Computed values

r²SCAN ΔSCF on HSE06 geometries run on SiO2/4H-SiC(11-20) interface, Si atom (bonded to 4 O at 1.61 to 1.64 Å; 2.8 Å from the defect's centre; 5.1 Å into the amorphous SiO2 from the interface) at an O vacancy (charge +2; 4.0 Å into the amorphous SiO2 from the interface) in a stack (remark: atoms' shifts narrowly missed their lab check; one small model of the interface; the frozen core made Si's shifts 12% too large in test molecules; includes this model's interface dipole) finished: Si 2p binding energy shift with respect to the average in the interior of defect-free 4H-SiC = 3.73 eV
CCSD(T)//ωB97X-D3(BJ) run on InH⁺ formation from gas-phase InHCl (e⁻ + InHCl → InH⁺ + Cl + 2e⁻) (remark: not checked against measurements) finished: E_th (thermochemical, 0 K) = 10.65 eV
transition-state theory on HSE06-D3(BJ)//r²SCAN+rVV10 with a ωB97M-V cluster correction run on α-cristobalite SiO2(101) at a single-silanol coverage of 4.9 groups/nm², etch step (*O)3SiF + SF4(g) → (*O)2SiF2 + *OSF3 (SF4 breaking the Si-O back bond), 1.63 nm² surface cell (remark: r2SCAN+rVV10 missed its lab check on barriers) finished: log10(r/s⁻¹) for barrier crossing per vacant site from the gas at 1 Torr and 25 °C = -14.9, log10(r/s⁻¹) for barrier crossing per vacant site from the gas at 1 Torr and 250 °C = -8.3, log10(r/s⁻¹) for barrier crossing per vacant site from the gas at 1 Torr and 600 °C = -4.6, log₁₀[k(25 °C)/s⁻¹] for reaction from the adsorbed complex = -11.5, log₁₀[k(250 °C)/s⁻¹] for reaction from the adsorbed complex = -1.6, log₁₀[k(600 °C)/s⁻¹] for reaction from the adsorbed complex = 3.7
RPBE//rev-vdW-DF2 run on MoO2 on tetragonal MoSi2(112) with Si termination (remark: the same calculation in rev-vdW-DF2 missed its lab check) finished: E_ad (negative = bound) = -5.01 eV, formation energy E_f with respect to solid molybdenum and gaseous H2O and H2 = -1.42 eV
HSE06 ΔSCF run on Si3N4 capped with SiO2, Si atom (bonded to 1 O at 1.57 Å and 3 N at 1.67 to 1.89 Å; 2.5 Å from the defect's centre; 0.4 Å into the amorphous Si3N4 from the interface) at an O vacancy (charge +2; 1.4 Å into the amorphous SiO2 from the interface) in a stack (remark: atoms' shifts narrowly missed their lab check; one small model of the interface; the frozen core made Si's shifts 12% too large in test molecules) finished: change in the same atom's Si 2p binding energy on introducing the defect = 1.33 eV
RPBE on r²SCAN geometries run on rearranged configuration of F- and NH-bearing amorphous Si3N4, one impact of a neutral 25 eV Ar atom, incident along the normal, aimed at a point 0.1 Å from the highest Si atom, on a line that passes 0.69 Å from F 0.6 Å above the top and 0.10 Å from Si 0.8 Å below the top, slab at 0 K, at the moment of the greatest force on the projectile (remark: not checked against measurements; one trajectory, not a mean; a learned potential made the glass) finished: PE vs. resting slab + distant projectile = 8.12 eV
r²SCAN+rVV10 run on Si(001)-2×1 surface without adsorbates, band of the wag of SiH2 bonded to Si (mixed with the wag of H bonded to two Si; one mode per cell) at the reacting site after the step Si2H6(g) → Si2H5* + H* (at the two atoms of one dimer (bare Si and bare Ge)), cell area 2.4 nm² (remark: the product may have lower forms) finished: proportion of the band due to the named motion = 49 %
ωB97M-V//PBE0-D3(BJ) run on gas-phase reaction Si(CH3)3(OCH(CH2N(CH3)2)(CH3)) → CH3N(CH3)CH2C(CH3)O + SiH(CH3)3 (remark: this method missed its lab check on main-group barriers) finished: activation enthalpy at 298 K (one step) = 288.6 kJ mol⁻¹
ωB97M-V//r²SCAN+rVV10 run on adsorption system of BH3 on hydroxylated HfO2(-111) (monoclinic phase), 2.3 terminal and 2.3 bridging OH nm^-2, undissociated, 0.76 molecules/nm² (remark: not checked against measurements; counts from the monomer, though the vapour can be largely dimers) finished: energy of adsorption, negative when adsorption is favorable = -1.97 eV
LAK + Landauer transport run on F solutes at the coherent Σ3 (112) twin, tilt axis [1-10], in bcc Mo, interstitial, 2.74 solute atoms/nm² (remark: the same calculation in r2SCAN missed its lab check on pure metals' clean boundaries) finished: solute contribution to the specific grain boundary resistance = 0.316 fΩ m², specific resistance (resistance × area) = 0.982 fΩ m², ⟨R⟩, average electron reflection probability = 53.1 %, area-normalised Landauer conductance, G/A = 0.5407 ×10¹⁵ S/m²
harmonic transition-state theory on optB88-vdW//rev-vdW-DF2 run on reaction cyclo[CH2CH2CH2CH2CH]* → cyclo[CH2CH2CH2CHCH]* + H* on N-terminated ε-TaN(10-11) (remark: the same calculation in rev-vdW-DF2 missed its lab check on barriers) finished: log10(k_f/s⁻¹) at 200 °C = 11.2, log10(k_f/s⁻¹) at 300 °C = 11.6, log10(k_f/s⁻¹) at 400 °C = 11.9, log10 of the site-normalized backward rate constant in s⁻¹ at unit coverages, 300 °C = 4.5
r²SCAN with a full core hole run on a-InGaZnO4 (cooling rate 270 K/ps), O atom (neighbours Ga at 1.80 Å (which has 4 O), Zn at 1.93 Å (5 O), In at 2.10 Å (6 O)), quenched sample no. 2, free of defects, convolved with a 1 eV broadening function, energies calibrated on the observed peak of ZnO (remark: not checked against measurements; a learned potential made the glass) finished: O K-edge absorption intensity at the top of peak 1 of 2 (as a cross section) = 0.99 Mb, absolute height of the 2nd of 2 peaks in the oxygen K-edge absorption spectrum = 0.50 Mb